{"compound": "tetragonal Cr₂MnS₄", "space_group": "I4₁/amd", "system": "Cr_Mn[0], supercell size: 28 atoms", "method": "SCAN", "maximum atom-resolved spin moment [μB]": 4.143}
{"compound": "trigonal Ca₂NH", "space_group": "P-3m1", "system": "C_N, 1-in-9 replacement", "method": "PBE", "remark": "doubtful", "maximum atom-resolved spin moment [μB]": 0.532}
{"compound": "corundum-type V2O3", "space_group": "R-3c", "system": "(0001) surface, 9.6 Å film", "method": "PBE", "remark": "doubtful", "maximum atom-resolved spin moment [μB]": 1.778}
{"compound": "MgZnO2", "space_group": "R-3m", "system": "neutral Mg vacancy, 64-atom cell", "method": "r²SCAN", "maximum atom-resolved spin moment [μB]": 0.157}